First-principles data

clean W(110), reaction nPrCOOH → C4H7O2* + H* (by C-H scission; nPrCOOH = butanoic acid), 1.13 nm² supercell, gas pressure 10 Pa / transition-state theory on r2SCAN+rVV10 (remark: this method missed its lab check on sticking probabilities) / log kb (base 10, backward reaction, s⁻¹) at 250 °C: 6.0 / log10 γ (γ = reaction probability per collision) at 250 °C: 0.0
clean Cu(111), reaction C5H7O2* + H2 → Hacac + H* at a full inhibitor layer of acetylacetone (enol) (bound by Hacac → C5H7O2* + ½ H2; 2.7 per nm²), 1.48 nm² supercell, gas pressure 10 Pa / transition-state theory on rev-vdW-DF2//r2SCAN+rVV10 (remark: r2SCAN+rVV10 missed its lab check on layers' densities and losses) / log kb (base 10, backward reaction, s⁻¹) at 250 °C: 9.1 / log10 γ (γ = reaction probability per collision) at 250 °C: -7.7
a-Si3N4 slab terminated by NH2 (4.3 nm⁻²) and NH (4.3 nm⁻²), reaction N-H* + Ru(EtCp)2 → N-Ru(EtCp)* + EtCpH (Ru(EtCp)2 = bis(ethylcyclopentadienyl)ruthenium), 1.16 nm² supercell, gas pressure 10 Pa / transition-state theory on optB88-vdW//r2SCAN+rVV10 (remark: r2SCAN+rVV10 missed its lab check on sticking probabilities; a higher saddle may lie on the way; a lower path may exist; its edge-sharing tetrahedra may be unusually reactive; one patch of a glass that a learned potential made; the slab has a lower form) / log kb (base 10, backward reaction, s⁻¹) at 250 °C: 9.0 / log10 γ (γ = reaction probability per collision) at 250 °C: -17.5
amorphous SiO2 film surface with an areal OH density of 4.1/nm², reaction [C4H9O3P]H* + HfCl4 → [C4H9O3P]HfCl3* + HCl at a full inhibitor layer of butylphosphonic acid (bound by BuPO3H2 + OH* → PC4H10O3* + H2O; 3.4 per nm²), 1.45 nm² supercell, gas pressure 10 Pa / transition-state theory on optB88-vdW//r2SCAN+rVV10 (remark: not checked against measurements; a chelated product may be lower; an unconfirmed saddle; one patch of a glass that a learned potential made; the slab has a lower form; with estimated vibrations) / log kb (base 10, backward reaction, s⁻¹) at 250 °C: 11.7
clean (100)-oriented TiN surface, reaction MoCl5 → MoCl4* + Cl* at a full inhibitor layer of pyridine (bound by pyridine → C5H4N* + ½ H2; 4.5 per nm²), 1.78 nm² supercell, gas pressure 10 Pa / transition-state theory on r2SCAN+rVV10 (remark: not checked against measurements; each molecule is taken to wait as the bound ion; from a constrained structure, not a true saddle; the top may be a constrained point on the way into the layer; with estimated vibrations) / log kb (base 10, backward reaction, s⁻¹) at 400 °C: 5.1
wurtzite-type CoO(0001) surface with a bridging OH coverage of 5.7 nm⁻² (model of the native oxide of Co), reaction O-H* + Hf(NEtMe)4 → O-Hf(NEtMe)3* + HNEtMe (Hf(NEtMe)4 = tetrakis(ethylmethylamido)hafnium), 1.40 nm² supercell, gas pressure 10 Pa / transition-state theory on optB88-vdW//r2SCAN+rVV10 (remark: r2SCAN+rVV10 missed its lab check on sticking probabilities; this method nearly closes the oxide's gap) / log kb (base 10, backward reaction, s⁻¹) at 250 °C: 3.7 / log10 γ (γ = reaction probability per collision) at 250 °C: 0.0
clean Mo(110), reaction Ru(tmm)(CO)3 → Ru(tmm)(CO)3* (between the inhibitors; Ru(tmm)(CO)3 = tricarbonyl(trimethylenemethane)ruthenium) at a full inhibitor layer of (dimethylamino)trimethylsilane (bound by SiMe3(NMe2) → SiC5H14N* + ½ H2; 2.0 per nm²), 1.54 nm² supercell, gas pressure 10 Pa / transition-state theory on optB88-vdW//r2SCAN+rVV10 (remark: not checked against measurements; from a constrained structure, not a true saddle; the inhibitors move aside, over an unknown barrier; the top may be a constrained point on the way into the layer; with estimated vibrations) / log kb (base 10, backward reaction, s⁻¹) at 250 °C: -28.7 / log10 γ (γ = reaction probability per collision) at 250 °C: -7.9
clean Ru(0001), reaction HfI4 → HfI3* + I* at a full inhibitor layer of (dimethylamino)trimethylsilane (bound by SiMe3(NMe2) → SiC5H14N* + ½ H2; 1.9 per nm²), 1.57 nm² supercell, gas pressure 10 Pa / transition-state theory on rev-vdW-DF2//r2SCAN+rVV10 (remark: not checked against measurements; from a constrained structure, not a true saddle; other bonds change too; the inhibitors move aside, over an unknown barrier; the top may be a constrained point on the way into the layer; with estimated vibrations) / log kb (base 10, backward reaction, s⁻¹) at 250 °C: -14.2
amorphous HfO2 with 6.7 OH per nm², reaction O-H* + HfI4 → O-HfI3* + HI at a full inhibitor layer of bis(dimethylamino)dimethylsilane (bound by SiMe2(NMe2)2 + H* → SiC4H12N* + C2H7N; 1.7 per nm²), 1.19 nm² cell, gas at 10 Pa / transition-state theory on rev-vdW-DF2//r2SCAN+rVV10 (remark: not checked against measurements; an unconfirmed saddle; one patch of a glass that a learned potential made; other bonds change too; with estimated vibrations) / log kb (base 10, backward reaction, s⁻¹) at 250 °C: -4.4 / log10 γ (γ = reaction probability per collision) at 250 °C: -0.7
amorphous MoO3 with 4.1 OH/nm² (model of the native oxide on Mo), reaction O-H* + HfI4 → O-HfI3* + HI, 1.46 nm² supercell, gas pressure 10 Pa / transition-state theory on HSE06-D3(BJ)//r2SCAN+rVV10 (remark: r2SCAN+rVV10 missed its lab check on sticking probabilities; one patch of a glass that a learned potential made) / log kb (base 10, backward reaction, s⁻¹) at 250 °C: 8.2 / log10 γ (γ = reaction probability per collision) at 250 °C: 0.0
Cu2O(100) with 5.6 bridging OH per nm² (a model of copper's native oxide), reaction C4H10O3P* + H2 → BuPO3H2 + H* at a full inhibitor layer of butylphosphonic acid (bound by BuPO3H2 + OH* → PC4H10O3* + H2O; 5.6 per nm²), 1.43 nm² cell, gas at 10 Pa / transition-state theory on optB88-vdW//r2SCAN+rVV10 (remark: r2SCAN+rVV10 missed its lab check on layers' densities and losses; a higher saddle may lie on the way; a lower path may exist) / log kb (base 10, backward reaction, s⁻¹) at 250 °C: 4.2 / log10 γ (γ = reaction probability per collision) at 250 °C: -17.3
hydroxylated m-ZrO2(-111) surface (4.5 bridging OH/nm²), reaction MoCl5 → MoCl4* + Cl* at a full inhibitor layer of acetylacetone (enol) (bound by Hacac + OH* → C5H7O2* + H2O; 3.0 per nm²), less one molecule per cell,, 1.33 nm² supercell, gas pressure 10 Pa / transition-state theory on HSE06-D3(BJ)//r2SCAN+rVV10 (remark: not checked against measurements; an unconfirmed saddle; the reference layer relaxed to a lower form; with estimated vibrations) / log kb (base 10, backward reaction, s⁻¹) at 400 °C: 9.9 / log10 of the site-normalised forward rate (s⁻¹) at 400 °C, reverse step neglected: 4.1
clean Co(0001), reaction [C5H7O2]* + HfCl4 → Cl* + [C5H7O2]HfCl3* at a full inhibitor layer of acetylacetone (enol) (bound by Hacac → C5H7O2* + ½ H2; 2.7 per nm²), 1.47 nm² supercell, gas pressure 10 Pa / transition-state theory on r2SCAN+rVV10 (remark: not checked against measurements; from a constrained structure, not a true saddle; with estimated vibrations) / log kb (base 10, backward reaction, s⁻¹) at 250 °C: 12.0 / log10 of the site-normalised forward rate (s⁻¹) at 250 °C, reverse step neglected: 4.1
amorphous Ta2O5 with 4.7 OH per nm², reaction O-H* + MoCl5 → O-MoCl4* + HCl, 1.27 nm² cell, gas at 10 Pa / transition-state theory on HSE06-D3(BJ)//r2SCAN+rVV10 (remark: r2SCAN+rVV10 missed its lab check on sticking probabilities; a higher saddle may lie on the way; one patch of a glass that a learned potential made; other bonds change too; the slab has a lower form; with estimated vibrations) / log kb (base 10, backward reaction, s⁻¹) at 250 °C: 12.0 / log10 γ (γ = reaction probability per collision) at 250 °C: 0.0
amorphous Al2O3 film surface with an areal OH density of 7.2/nm², reaction acetone → acetone* (bound by its C and its O), 1.11 nm² supercell, gas pressure 10 Pa / transition-state theory on HSE06-D3(BJ)//r2SCAN+rVV10 (remark: r2SCAN+rVV10 missed its lab check on sticking probabilities; a lower path may exist; one patch of a glass that a learned potential made; the slab has a lower form) / log kb (base 10, backward reaction, s⁻¹) at 250 °C: 5.7